Relaxed structures from a DFT study of interstitial H near the interface of amorphous La2O3 on amorphous HfO2

They can include metastable forms and reference structures, such as a clean host or a free molecule. Learned potentials proposed many of the starting structures, and made any amorphous part.

A periodic cell (HHf40La36O134, charge +1), relaxed in r2SCAN:
211
Lattice="11 0 0 0 11 0 0 0 24.8596" pbc="T T T"
La 1.998 9.158 0.105
La 1.222 4.68 0.344
O 4.423 6.166 0.282
O 8.294 2.166 0.371
Hf 9.685 7.104 0.35
O 0.605 7.351 0.855
La 7.624 10.54 0.936
O 0.729 10.807 0.899
La 4.372 1.952 1.109
O 0.33 2.999 1.518
La 7.589 4.363 1.477
O 8.894 8.499 1.471
O 5.919 8.58 1.584
O 9.542 5.596 1.703
O 2.91 8.53 2.077
O 6.013 0.609 2.263
O 3.682 3.818 2.357
La 4.029 6.02 2.836
La 0.75 0.803 2.986
O 6.371 5.727 3.049
O 3.246 0.844 3.144
La 4.561 9.797 3.239
La 0.768 7.987 3.311
O 9.474 0.144 3.405
La 7.694 7.719 3.444
O 8.159 3.487 3.556
La 10.596 4.285 3.702
O 1.568 5.904 3.787
La 7.558 1.242 4.022
La 3.443 2.792 4.539
O 9.737 7.843 4.495
O 6.604 9.434 4.52
O 1.092 10.027 4.501
O 0.958 2.59 4.571
O 4.265 4.956 5.039
O 3.865 8.249 5.03
O 5.752 2.269 5.274
La 6.59 4.53 5.3
La 9.875 10.09 5.7
O 7.318 6.686 5.831
O 10.014 4.392 5.893
O 8.476 0.927 6.208
La 2.662 10.513 6.243
La 2.588 6.432 6.3
O 0.669 7.684 6.574
La 5.67 8.26 6.568
La 9.601 6.58 6.657
O 2.815 1.974 6.777
La 0.464 2.667 6.943
O 5.095 10.505 7.149
O 0.564 10.931 7.212
La 6.572 1.27 7.432
O 1.669 4.6 7.667
O 9.129 8.847 7.682
O 6.443 3.619 7.868
O 4.334 5.934 7.859
O 3.058 8.813 7.878
La 3.925 3.563 8.228
La 0.66 8.915 8.558
O 9.586 5.955 8.988
O 5.896 8.16 9.134
O 0.367 2.511 9.406
La 4.37 10.074 9.411
O 4.529 1.471 9.527
La 7.644 4.803 9.547
O 7.395 0.225 9.577
La 8.041 8.95 9.693
La 0.642 5.063 9.91
La 4.024 6.711 9.952
O 1.743 7.174 10.017
O 2.077 10.429 10.054
La 9.698 0.966 10.238
O 2.902 4.121 10.341
O 8.579 3.044 10.549
O 10.235 9.589 10.475
La 2.123 1.561 10.677
O 5.834 4.17 11.147
La 6.261 1.85 11.272
O 3.929 8.67 11.603
La 1.347 8.886 11.791
O 8.018 5.733 11.854
O 8.434 1.047 12.303
O 0.112 1.457 12.259
O 3.849 1.677 12.34
O 4.446 5.958 12.338
O 10.867 7.074 12.329
O 7.548 9.4 12.284
O 0.959 4.637 12.43
La 3.214 3.988 12.714
La 9.561 3.272 12.889
Hf 6.384 5.152 12.859
La 8.751 7.588 13.032
O 7.178 3.267 13.349
Hf 4.268 7.735 13.332
O 2.016 10.77 13.276
O 5.997 0.743 13.596
O 2.268 7.493 13.599
Hf 7.89 10.77 13.628
O 6.276 7.192 13.657
Hf 0.788 6.147 13.825
Hf 3.882 0.353 13.933
Hf 0.317 0.578 14.117
O 9.875 9.96 14.092
O 4.486 9.464 14.434
O 5.22 4.356 14.462
O 9.806 1.779 14.693
O 1.455 2.309 14.808
O 10.646 4.564 14.785
O 7.901 5.808 14.797
H 2.426 2.192 14.917
O 2.405 5.051 14.916
O 4.108 1.982 15.039
Hf 6.294 2.414 14.96
O 10.331 7.261 14.978
O 7.679 9.018 15.367
O 4.508 7.089 15.487
O 7.589 0.785 15.616
Hf 6.613 7.16 15.734
O 2.777 10.858 15.928
Hf 9.747 8.918 16.049
O 8.061 3.368 16.065
Hf 4.163 4.917 16.108
Hf 9.341 5.412 16.131
Hf 1.14 3.92 16.23
O 0.016 10.975 16.189
Hf 4.014 9.139 16.417
O 5.199 0.101 16.486
Hf 9.34 1.455 16.696
O 5.473 2.998 16.839
O 2.976 3.435 16.88
O 0.375 5.756 16.926
O 8.647 7.199 16.981
Hf 6.883 10.31 17.072
Hf 3.8 1.521 17.205
O 10.687 2.933 17.221
O 5.948 5.58 17.189
O 2.3 8.394 17.205
O 5.831 8.502 17.206
O 8.883 10.406 17.425
Hf 1.48 10.346 17.545
O 3.327 6.046 17.617
O 10.905 8.849 17.718
Hf 7.106 3.655 17.869
O 1.868 1.366 18.048
O 8.76 4.885 18.05
O 7.877 1.785 18.178
Hf 1.438 6.752 18.306
O 3.542 10.339 18.267
O 1.431 4.449 18.924
Hf 4.835 6.252 18.945
O 6.287 10.333 19.005
O 10.118 1.017 19.084
O 4.648 1.7 19.151
Hf 0.581 2.59 19.199
Hf 8.896 6.492 19.222
O 8.493 8.478 19.21
Hf 9.875 9.972 19.332
O 6.853 6.504 19.617
O 0.95 10.265 19.558
O 10.866 6.963 19.67
O 4.474 4.556 19.81
O 7.065 3.411 19.872
Hf 4.504 10.797 19.967
O 2.699 6.652 20.05
O 4.792 7.936 20.071
Hf 6.702 8.611 20.148
O 9.948 3.263 20.316
Hf 8.445 1.83 20.358
O 1.736 2.596 20.848
Hf 5.286 2.848 20.804
Hf 2.439 4.669 20.775
O 8.508 10.725 20.78
O 3.175 9.65 21.152
O 9.075 5.84 21.279
O 10.362 9.099 21.258
O 5.76 9.936 21.417
O 0.656 5.18 21.469
Hf 1.246 9.93 21.484
O 6.725 1.66 21.64
O 4.15 1.059 21.665
O 7.585 7.927 21.792
Hf 10.849 7.004 21.946
Hf 3.644 7.647 21.85
O 3.735 3.509 22.003
Hf 10.13 4.016 22.28
O 6.135 4.234 22.301
O 9.102 2.17 22.414
O 1.562 8.11 22.437
O 3.013 5.84 22.538
Hf 7.375 5.934 22.514
Hf 8.583 9.548 22.548
O 1.106 0.433 22.685
O 5.404 6.683 22.688
Hf 2.5 2.015 22.817
Hf 5.02 10.707 23.137
O 0.661 3.113 23.369
O 8.417 4.381 23.426
O 9.71 8.052 23.372
Hf 7.277 2.552 23.505
Hf 4.518 4.77 23.606
O 10.643 5.726 23.647
O 4.132 8.812 23.646
O 6.723 9.422 23.84
O 9.099 10.712 23.983
O 3.381 0.574 24.13
O 6.08 0.976 24.211
O 3.091 3.389 24.359
O 7.437 6.612 24.463
La 10.499 1.415 24.581
Hf 5.707 7.741 24.661
O 5.866 3.629 24.765

A periodic cell (HHf40La36O134, charge +1), relaxed in r2SCAN:
211
Lattice="11 0 0 0 11 0 0 0 24.8596" pbc="T T T"
La 1.991 9.165 0.102
La 1.228 4.692 0.319
O 4.435 6.164 0.288
O 8.287 2.166 0.371
Hf 9.68 7.116 0.352
O 0.601 7.354 0.86
La 7.614 10.549 0.927
O 0.725 10.818 0.897
La 4.365 1.949 1.108
O 0.32 3.026 1.506
La 7.582 4.368 1.472
O 8.887 8.52 1.462
O 5.915 8.584 1.573
O 9.511 5.63 1.726
O 2.906 8.544 2.071
O 6.012 0.614 2.264
O 3.689 3.825 2.354
La 4.032 6.028 2.836
La 0.75 0.814 2.983
O 6.372 5.732 3.049
O 3.245 0.85 3.137
La 4.563 9.802 3.235
La 0.775 8.001 3.314
O 9.483 0.154 3.413
La 7.701 7.723 3.431
O 8.158 3.487 3.545
La 10.593 4.306 3.681
O 1.572 5.919 3.791
La 7.562 1.246 4.015
La 3.444 2.801 4.528
O 9.739 7.858 4.489
O 6.61 9.438 4.512
O 1.098 10.044 4.504
O 0.957 2.611 4.551
O 4.27 4.958 5.04
O 3.872 8.242 5.011
O 5.753 2.271 5.266
La 6.601 4.533 5.289
La 9.878 10.1 5.7
O 7.326 6.689 5.825
O 9.997 4.406 5.873
O 8.485 0.943 6.211
La 2.663 10.525 6.245
La 2.59 6.448 6.287
La 9.604 6.593 6.647
O 0.671 7.707 6.557
La 5.675 8.259 6.555
O 2.804 1.982 6.763
La 0.45 2.688 6.911
O 5.09 10.507 7.126
O 0.561 10.943 7.222
La 6.563 1.273 7.413
O 1.659 4.618 7.636
O 9.131 8.855 7.682
O 6.443 3.629 7.849
O 4.343 5.942 7.844
O 3.073 8.807 7.868
La 3.928 3.581 8.187
La 0.668 8.921 8.551
O 9.569 5.976 8.984
O 5.913 8.146 9.122
O 0.342 2.534 9.361
La 4.393 10.072 9.399
O 7.362 0.196 9.549
O 4.522 1.476 9.489
La 7.622 4.822 9.524
La 8.053 8.927 9.699
La 0.64 5.073 9.887
La 4.031 6.714 9.938
O 1.749 7.173 9.999
O 2.1 10.426 10.034
La 9.674 0.963 10.152
O 2.901 4.128 10.296
O 8.536 3.032 10.499
O 10.244 9.612 10.455
La 2.109 1.574 10.591
O 5.822 4.181 11.126
La 6.25 1.849 11.231
O 3.954 8.676 11.589
La 1.37 8.874 11.777
O 8.042 5.695 11.872
O 8.41 1.023 12.224
O 0.079 1.467 12.162
O 3.816 1.687 12.287
O 4.462 5.972 12.321
O 10.866 7.078 12.329
O 7.535 9.381 12.299
O 0.974 4.636 12.387
La 3.226 3.996 12.667
La 9.502 3.274 12.818
Hf 6.38 5.151 12.848
La 8.751 7.582 13.067
O 7.15 3.248 13.313
Hf 4.287 7.751 13.325
O 1.983 10.717 13.276
O 5.976 0.718 13.54
O 2.295 7.438 13.552
Hf 7.885 10.79 13.598
O 6.285 7.177 13.674
Hf 0.791 6.138 13.804
Hf 3.869 0.436 13.886
Hf 0.233 0.554 13.976
O 9.816 9.904 14.06
O 5.26 4.403 14.493
O 4.327 9.49 14.454
O 9.662 1.686 14.615
O 10.623 4.516 14.687
O 1.416 2.036 14.777
O 2.41 4.967 14.848
O 7.946 5.798 14.823
O 4.237 1.995 15.036
Hf 6.299 2.422 14.956
O 10.358 7.249 14.998
O 7.669 8.968 15.416
O 4.507 7.089 15.479
H 2.048 0.79 15.581
O 7.499 0.756 15.629
Hf 6.632 7.093 15.754
O 2.694 0.102 15.927
Hf 1.141 3.629 15.915
O 8.059 3.328 16.069
Hf 4.129 4.887 16.109
Hf 9.761 8.932 16.051
O 0.02 10.894 16.134
Hf 9.424 5.386 16.152
Hf 4.019 9.037 16.422
O 5.116 10.995 16.506
Hf 9.295 1.45 16.667
O 5.458 3.009 16.873
O 2.919 3.427 16.873
O 0.421 5.636 16.859
O 8.694 7.159 17.017
O 2.224 8.41 17.075
Hf 6.851 10.262 17.055
Hf 3.826 1.562 17.224
O 10.697 2.909 17.16
O 5.947 5.559 17.198
O 5.807 8.429 17.233
O 8.852 10.43 17.411
O 3.359 6.07 17.608
Hf 1.438 10.297 17.605
O 10.849 8.889 17.765
Hf 7.112 3.665 17.876
O 1.868 1.364 18.063
O 8.78 4.862 18.056
O 7.883 1.798 18.184
O 3.487 10.276 18.242
Hf 1.422 6.546 18.298
O 1.434 4.51 18.999
Hf 4.842 6.234 18.968
O 6.258 10.309 18.993
O 10.12 1.034 19.079
O 4.642 1.663 19.152
Hf 0.588 2.618 19.161
Hf 8.892 6.503 19.193
O 8.467 8.489 19.198
Hf 9.841 9.994 19.333
O 6.85 6.488 19.635
O 10.862 6.916 19.642
O 0.923 10.289 19.581
O 4.463 4.524 19.811
O 7.053 3.404 19.876
Hf 4.468 10.755 19.95
O 2.735 6.619 20.078
O 4.783 7.939 20.064
Hf 6.689 8.604 20.153
O 9.954 3.272 20.31
Hf 8.448 1.842 20.353
O 1.733 2.599 20.833
Hf 5.277 2.824 20.806
Hf 2.445 4.665 20.831
O 8.492 10.738 20.787
O 3.145 9.625 21.142
O 10.341 9.081 21.238
O 9.07 5.84 21.282
O 5.737 9.932 21.407
O 0.654 5.188 21.501
Hf 1.22 9.916 21.495
O 4.129 1.035 21.648
O 6.719 1.654 21.646
Hf 3.625 7.632 21.847
O 7.582 7.928 21.796
Hf 10.823 6.999 21.946
O 3.744 3.487 22.024
Hf 10.119 4.018 22.275
O 6.128 4.225 22.302
O 9.098 2.174 22.409
O 1.545 8.096 22.439
Hf 7.366 5.928 22.503
Hf 8.574 9.552 22.55
O 2.999 5.829 22.585
O 1.093 0.42 22.694
O 5.391 6.676 22.676
Hf 2.487 2.001 22.814
Hf 5.013 10.707 23.129
O 0.66 3.111 23.359
O 8.405 4.378 23.424
O 9.717 8.075 23.379
Hf 7.272 2.551 23.502
Hf 4.522 4.76 23.619
O 4.126 8.813 23.643
O 10.616 5.731 23.659
O 6.719 9.428 23.828
O 9.09 10.727 23.976
O 3.373 0.57 24.124
O 6.067 0.976 24.211
O 3.084 3.379 24.365
O 7.433 6.617 24.45
La 10.491 1.425 24.583
Hf 5.703 7.744 24.652
O 5.862 3.623 24.771

A periodic cell (HHf40La36O134, charge +1), relaxed in r2SCAN:
211
Lattice="11 0 0 0 11 0 0 0 24.8596" pbc="T T T"
La 1.989 9.169 0.096
La 1.228 4.676 0.288
O 4.42 6.127 0.292
Hf 9.683 7.108 0.348
O 8.276 2.133 0.364
O 0.604 7.35 0.848
La 7.611 10.536 0.914
O 0.705 10.798 0.921
La 4.369 1.94 1.094
La 7.594 4.358 1.442
O 0.313 3.02 1.502
O 8.902 8.514 1.468
O 5.907 8.55 1.597
O 9.516 5.627 1.729
O 2.904 8.545 2.077
O 6.012 0.606 2.258
O 3.669 3.824 2.344
La 4.035 6.019 2.799
La 0.752 0.84 2.981
O 6.377 5.727 3.033
O 3.247 0.854 3.145
La 4.561 9.808 3.233
La 0.753 8.042 3.285
O 9.496 0.16 3.43
La 7.701 7.726 3.427
O 8.178 3.494 3.53
La 10.594 4.329 3.666
O 1.579 5.976 3.815
La 7.574 1.259 3.999
La 3.459 2.808 4.519
O 9.741 7.887 4.496
O 6.608 9.443 4.516
O 1.101 10.071 4.516
O 0.965 2.645 4.55
O 4.272 4.975 5.032
O 3.862 8.332 5.074
O 5.768 2.294 5.253
La 6.619 4.556 5.271
La 9.887 10.132 5.713
O 7.326 6.715 5.822
O 10.001 4.445 5.862
O 8.504 0.981 6.2
La 2.582 6.467 6.22
La 2.67 10.543 6.243
La 9.613 6.635 6.639
O 0.694 7.75 6.573
La 5.697 8.316 6.56
O 2.803 2.023 6.755
La 0.463 2.742 6.901
O 5.093 10.557 7.128
O 0.574 10.986 7.252
La 6.578 1.329 7.403
O 1.653 4.689 7.624
O 9.113 8.879 7.685
O 6.457 3.694 7.817
O 4.357 6.001 7.836
O 3.103 8.845 7.944
La 3.95 3.621 8.163
La 0.707 8.957 8.559
O 9.581 6.037 8.98
O 5.884 8.245 9.18
O 4.615 1.553 9.384
O 0.353 2.62 9.377
La 4.42 10.197 9.399
O 7.415 0.23 9.524
La 7.63 4.878 9.519
La 8.072 8.947 9.727
La 4.007 6.829 9.839
La 0.639 5.152 9.873
La 9.704 0.994 10.102
O 1.761 7.296 10.094
O 2.114 10.468 10.095
O 2.932 4.242 10.247
O 10.264 9.656 10.428
O 8.57 3.096 10.458
La 2.077 1.626 10.606
La 6.34 1.899 11.2
O 5.814 4.194 11.154
O 7.963 5.826 11.798
La 1.197 8.996 11.84
O 8.499 1.099 12.139
O 4.164 9.334 12.055
O 0.199 1.36 12.206
O 3.904 1.665 12.155
O 4.488 6.118 12.238
O 0.972 4.652 12.335
O 10.828 7.098 12.314
O 7.698 9.472 12.314
La 3.268 4.069 12.557
La 9.635 3.204 12.812
Hf 6.401 5.178 12.838
La 8.721 7.616 13.111
O 7.242 3.298 13.319
O 2.071 10.69 13.344
Hf 4.068 0.012 13.379
Hf 4.291 7.777 13.438
O 6.119 0.744 13.461
O 2.279 7.49 13.486
Hf 8.121 10.901 13.604
O 6.284 7.196 13.694
Hf 0.785 6.145 13.766
O 9.944 9.85 14.099
Hf 0.478 0.625 14.192
O 5.135 4.243 14.349
O 9.65 1.545 14.545
O 4.544 9.45 14.638
H 3.224 2.062 14.737
O 1.453 2.288 14.652
O 10.606 4.534 14.663
O 2.398 5.039 14.822
O 7.882 5.773 14.832
O 4.096 1.633 14.896
Hf 6.321 2.374 14.875
O 10.348 7.204 15.003
O 4.486 6.997 15.448
O 7.697 8.928 15.432
O 7.514 0.697 15.602
Hf 6.6 7.113 15.772
O 8.038 3.245 16.015
Hf 1.137 3.745 15.98
Hf 4.14 4.872 16.052
Hf 9.394 5.383 16.123
Hf 9.751 8.897 16.057
O 2.694 10.774 16.112
O 10.986 10.99 16.205
Hf 3.946 9.144 16.55
O 5.157 0.044 16.665
Hf 9.29 1.408 16.677
O 5.435 2.929 16.714
O 2.96 3.343 16.74
O 0.394 5.627 16.872
O 8.694 7.134 17.025
O 10.69 2.882 17.125
Hf 6.859 10.223 17.065
Hf 3.741 1.43 17.195
O 5.925 5.504 17.159
O 2.239 8.307 17.278
O 5.793 8.407 17.262
O 8.847 10.384 17.428
O 3.33 5.951 17.597
Hf 1.417 10.298 17.621
Hf 7.058 3.597 17.803
O 10.845 8.873 17.751
O 8.72 4.811 18.001
O 1.848 1.342 18.095
O 7.843 1.744 18.159
Hf 1.426 6.579 18.299
O 3.472 10.235 18.402
Hf 4.812 6.21 18.939
O 10.087 1.018 19.036
O 1.442 4.436 18.964
O 6.291 10.273 19.029
O 4.621 1.664 19.141
Hf 0.571 2.586 19.163
Hf 8.872 6.442 19.174
O 8.48 8.437 19.231
Hf 9.831 9.966 19.347
O 6.831 6.461 19.588
O 10.84 6.881 19.634
O 0.892 10.294 19.627
O 7.026 3.388 19.816
O 4.454 4.519 19.811
Hf 4.514 10.769 19.993
O 2.705 6.593 20.059
O 4.771 7.88 20.098
Hf 6.678 8.552 20.146
Hf 8.429 1.828 20.319
O 9.928 3.255 20.297
O 1.705 2.564 20.847
Hf 5.271 2.818 20.778
Hf 2.426 4.63 20.806
O 8.513 10.734 20.794
O 3.17 9.628 21.218
O 9.05 5.799 21.28
O 10.334 9.049 21.254
O 5.768 9.893 21.439
O 0.641 5.16 21.484
Hf 1.226 9.894 21.512
O 6.72 1.647 21.609
O 4.144 1.029 21.681
O 7.564 7.887 21.802
Hf 10.808 6.978 21.93
Hf 3.618 7.605 21.857
O 3.732 3.471 22.006
Hf 10.108 3.994 22.268
O 6.135 4.199 22.294
O 9.088 2.156 22.401
O 1.536 8.058 22.434
Hf 7.368 5.903 22.525
Hf 8.556 9.525 22.536
O 2.99 5.8 22.576
O 1.091 0.392 22.723
O 5.389 6.638 22.703
Hf 2.487 1.976 22.812
Hf 4.996 10.658 23.142
O 0.65 3.091 23.359
O 8.405 4.349 23.447
O 9.688 8.038 23.372
Hf 7.265 2.522 23.482
Hf 4.518 4.737 23.597
O 10.612 5.709 23.652
O 4.12 8.766 23.668
O 6.707 9.39 23.855
O 9.083 10.697 23.962
O 3.365 0.532 24.147
O 6.064 0.948 24.19
O 3.082 3.347 24.353
O 7.432 6.586 24.478
La 10.482 1.402 24.574
Hf 5.698 7.71 24.672
O 5.856 3.6 24.761

A periodic cell (HHf40La36O134, charge -1), relaxed in r2SCAN:
211
Lattice="11 0 0 0 11 0 0 0 24.8596" pbc="T T T"
La 1.98 9.179 0.084
La 1.248 4.725 0.281
O 4.457 6.154 0.319
O 8.293 2.164 0.366
Hf 9.672 7.123 0.351
O 0.602 7.356 0.862
La 7.634 10.569 0.915
O 0.712 10.838 0.883
La 4.377 1.953 1.096
O 0.327 3.057 1.496
La 7.594 4.35 1.469
O 8.898 8.544 1.461
O 5.924 8.552 1.61
O 9.484 5.67 1.77
O 2.9 8.569 2.052
O 6.01 0.605 2.255
O 3.75 3.805 2.382
La 4.063 6.031 2.859
La 0.76 0.801 2.974
O 6.392 5.711 3.056
O 3.25 0.84 3.173
La 4.573 9.79 3.218
La 0.788 7.964 3.303
O 9.491 0.167 3.422
La 7.709 7.706 3.412
O 8.152 3.449 3.541
La 10.597 4.289 3.673
O 1.588 5.879 3.76
La 7.537 1.214 4.039
O 0.958 2.591 4.545
La 3.445 2.811 4.536
O 9.747 7.845 4.475
O 6.654 9.465 4.502
O 1.113 10.009 4.47
O 3.953 8.15 4.929
O 4.291 4.947 5.059
O 5.755 2.26 5.292
La 6.621 4.508 5.299
La 9.874 10.081 5.662
O 7.324 6.685 5.797
O 9.968 4.376 5.863
O 8.507 0.943 6.222
La 2.694 10.562 6.202
La 2.629 6.447 6.32
O 0.666 7.645 6.545
La 5.707 8.278 6.532
La 9.588 6.572 6.643
O 2.803 1.943 6.767
La 0.425 2.637 6.907
O 5.14 10.522 7.116
O 0.579 10.941 7.141
La 6.618 1.269 7.478
O 1.67 4.566 7.572
O 9.109 8.833 7.621
O 3.096 8.818 7.746
O 6.463 3.622 7.855
O 4.335 5.889 7.879
La 3.934 3.539 8.192
La 0.685 8.94 8.484
O 9.512 5.982 8.982
O 5.917 8.121 9.088
O 0.283 2.509 9.351
La 4.415 10.057 9.386
O 4.553 1.454 9.524
O 7.362 0.148 9.593
La 7.6 4.79 9.592
La 8.075 8.866 9.69
La 0.644 5.064 9.801
O 1.776 7.145 9.87
O 2.132 10.414 9.943
La 4.066 6.675 9.981
La 9.633 0.937 10.261
O 2.858 4.043 10.256
O 10.251 9.61 10.344
La 2.087 1.546 10.593
O 8.464 2.982 10.561
O 5.775 4.158 11.17
La 6.211 1.84 11.344
O 3.951 8.628 11.535
La 1.379 8.825 11.685
O 7.995 5.681 11.903
O 0.073 1.342 12.154
O 0.978 4.984 12.206
O 7.483 9.331 12.223
O 4.428 5.981 12.345
O 8.425 1.021 12.427
O 3.669 1.664 12.357
O 10.802 7.272 12.39
La 3.117 4.017 12.661
La 9.561 3.277 12.886
Hf 6.328 5.136 12.91
La 8.685 7.56 13.126
O 1.888 10.494 13.241
Hf 4.277 7.795 13.347
O 7.148 3.256 13.374
H 0.981 3.225 13.548
O 5.923 0.755 13.584
O 2.293 7.488 13.574
Hf 7.718 10.686 13.627
O 6.243 7.164 13.695
Hf 0.764 6.232 13.81
Hf 0.26 0.439 14.008
Hf 3.576 0.455 14.029
O 9.707 9.966 14.108
O 4.385 9.55 14.423
O 5.185 4.386 14.512
O 10.555 4.684 14.67
O 1.801 1.565 14.759
O 10.163 1.989 14.819
O 2.306 4.926 14.827
O 7.897 5.818 14.877
Hf 6.282 2.372 14.99
O 10.318 7.332 15.016
O 4.26 1.983 15.113
O 7.613 8.991 15.401
Hf 1.035 3.273 15.454
O 4.463 7.145 15.495
O 7.662 0.771 15.57
Hf 6.566 7.088 15.799
O 8.044 3.29 16.108
Hf 3.989 4.782 16.129
Hf 9.737 8.974 16.073
O 0.018 10.809 16.126
O 2.833 10.772 16.052
Hf 9.432 5.447 16.201
Hf 4.005 9.082 16.437
O 5.234 0.118 16.591
Hf 9.335 1.507 16.761
O 2.732 3.327 16.753
O 5.371 3.07 16.922
O 0.235 5.899 17.017
O 10.768 2.989 17.131
O 8.62 7.207 17.054
Hf 6.875 10.264 17.085
Hf 3.751 1.529 17.179
O 5.918 5.572 17.212
O 2.28 8.342 17.212
O 5.819 8.456 17.282
O 8.859 10.44 17.452
O 3.334 5.991 17.634
Hf 1.478 10.28 17.57
O 10.863 8.885 17.787
Hf 7.067 3.698 17.866
O 1.866 1.302 18.085
O 8.742 4.875 18.076
O 7.849 1.81 18.206
Hf 1.419 6.639 18.322
O 3.535 10.228 18.356
O 10.141 1.083 18.938
Hf 4.84 6.261 18.949
O 1.46 4.571 19.031
O 6.315 10.322 19.04
Hf 0.653 2.692 19.061
O 4.619 1.69 19.163
Hf 8.923 6.538 19.176
O 8.509 8.522 19.265
Hf 9.882 10.031 19.325
O 6.877 6.515 19.632
O 0.941 10.304 19.598
O 10.869 6.978 19.741
O 4.489 4.568 19.836
O 7.056 3.446 19.872
Hf 4.521 10.789 19.962
O 2.758 6.658 20.133
O 4.805 7.942 20.101
Hf 6.704 8.601 20.165
Hf 8.468 1.885 20.318
O 10.008 3.266 20.294
O 1.772 2.63 20.811
Hf 5.281 2.844 20.785
Hf 2.451 4.691 20.839
O 8.577 10.823 20.792
O 3.206 9.665 21.236
O 9.078 5.833 21.294
O 10.358 9.132 21.279
O 5.805 9.949 21.445
O 0.673 5.221 21.536
Hf 1.256 9.943 21.493
O 6.747 1.69 21.619
O 4.162 1.067 21.683
O 7.6 7.94 21.824
Hf 10.827 7.036 21.945
Hf 3.634 7.634 21.859
O 3.766 3.519 22.031
Hf 10.128 4.043 22.258
O 6.153 4.234 22.321
O 9.112 2.21 22.409
O 1.555 8.115 22.448
Hf 7.387 5.936 22.514
Hf 8.595 9.585 22.527
O 3.001 5.845 22.645
O 1.102 0.455 22.685
O 5.406 6.678 22.703
Hf 2.509 2.019 22.792
Hf 5.006 10.692 23.141
O 0.676 3.139 23.347
O 8.42 4.388 23.446
O 9.722 8.104 23.396
Hf 7.28 2.562 23.479
Hf 4.54 4.771 23.623
O 10.609 5.746 23.681
O 4.135 8.805 23.692
O 6.72 9.43 23.871
O 9.093 10.756 23.962
O 3.366 0.567 24.138
O 6.072 0.985 24.19
O 3.098 3.381 24.37
O 7.454 6.622 24.469
La 10.501 1.46 24.561
Hf 5.714 7.742 24.671
O 5.872 3.619 24.781
